First-principles data

We ran r2SCAN+D3(BJ) on Hf2ZrSe4Te2 [P3m1] and found that its average DOS within approximately ±0.2 eV of the Fermi level is 0.140 states/eV per atom. We ran PET-OMat-S (machine-learned potential) on Al3 Co1 Ni1 Ru1 [No. 99] (biaxially strained by -2% in the (001) plane) and found that its total energy per atom referenced to zero strain is 8.798 meV/atom and its avg. in-plane stress (+ = tension) is -5.643 GPa. When Al1 As1 In3 N2 P1 [No. 1] (-3% [001] uniaxial strain, lateral dimensions fixed) is calculated with r2SCAN+D3(BJ)-ATM, the total energy per atom referenced to zero strain is 9.638 meV/atom and the uniaxial stress (+ tensile, − compressive) is -5.537 GPa. When inverse Heusler Fe2CoSi [No. 216] ((001) biaxial strain, ε∥ = +1.5%, ε⊥ = 0) is calculated with PET-OMat-S (machine-learned potential), the lowest optical-branch frequency at the BZ center (negative for an imaginary mode) is 238.8 cm-1. We ran PBEsol on CsCl-type LiPd [Pm-3m] (+1% biaxial strain in the (111) plane) (remark: without LO-TO splitting) and found that its highest Γ-point phonon frequency is 402 cm-1. We ran PBEsol on Ru3 Si1 Zn2 [No. 65] (using the Ru3Al2Si cell parameters) and found that its lowest optical-branch frequency at the BZ center (negative for an imaginary mode) is 64.00 cm-1. When Be1 Bi2 Cs2 K2 [No. 166] is calculated with HSE06, the calculated Eg^dir is 1.035 eV. When Ba1 Be1 O4 Sn1 [No. 8] is calculated with PBEsol, the electron band mass is 0.45 m_e. When CsGeFBr2 [P21/m] is calculated with LDA, the electron band mass is 0.62 m_e. We ran PBEsol on ZrIrCuIn [F-43m] and found that its lowest optical-branch frequency at the BZ center (negative for an imaginary mode) is 89.37 cm-1. When ordered Ge0.5Si0.5O2 [No. 65] is calculated with RPA@r2SCAN, the ΔHf is -2.39 eV atom⁻¹. We ran rev-vdW-DF2 on Ga1 Li1 S1 Se1 [No. 24] and found that its electron band mass is 0.28 m_e. We ran r2SCAN+SOC on FrRbAg2Te2 [P-3m1] (+1.12% shear strain between [11-20] and [1-100]) and found that its total energy per atom referenced to zero strain is 0.247 meV/atom and its shear stress is 0.191 GPa. When Au1 Cd1 Cu1 Ge1 S3 Te1 [No. 1] is calculated with r2SCAN, the density ρ is 5.993 g/cm³, the mean NN distance is 2.357 angstrom, the a is 5.816 angstrom, the cell parameter along the b axis is 5.827 angstrom, the c is 6.743 angstrom and the avg. distance from Cu to its 4 NNs is 2.375 angstrom. We ran HSE06+D3(BJ) on Pt2 S2 Se1 Te5 Zr2 [No. 8] and found that its calculated E_gap is 0.00 eV. We ran PET-OMAD-S (machine-learned potential) on Cu1 Sc1 Sr1 Te3 [No. 63] and found that its mean atomic volume is 26.7 A^3/atom. When Ag1 In1 S5 Zn3 [No. 1] (under an applied pressure of 2 GPa) is calculated with HSE06, the calculated Eg^dir is 2.534 eV. When NbCr2C2N [Amm2] is calculated with r2SCAN, the Debye temperature (elastic) is 877.1 K. We ran HSE06 on Al2 Ga2 P3 Sb1 [No. 5] (using the Ga2Al2As3Sb cell parameters) and found that its calculated E_gap is 1.67 eV. We ran SevenNet-0 (machine-learned potential) on Ag2 Ga2 S1 Se3 [No. 5] (biaxially strained by -0.8% in the (001) plane) and found that its lowest optical-branch frequency at the BZ center (negative for an imaginary mode) is 31.14 cm-1. We ran r2SCAN on Ag2 Na2 Se1 Te1 [No. 187] and found that its density ρ is 5.358 g/cm³, its mean NN distance is 2.873 angstrom, its a is 4.643 angstrom, its c is 7.775 angstrom and its mean bond length between the Na site and its 12 nearest neighbours is 3.312 angstrom. When MoCo2 [Cmcm] is calculated with HISS+SOC, the mean atomic volume is 11.9 A^3/atom. When Al5 Ga1 [No. 5] is calculated with PET-OMAD-S (machine-learned potential), the highest Γ-point phonon frequency of the simulation cell is 417.7 cm-1. When MgSnO3 [P21/m] (+3% biaxial strain in the (001) plane) is calculated with rVV10, the mean atomic volume is 14.7 A^3/atom.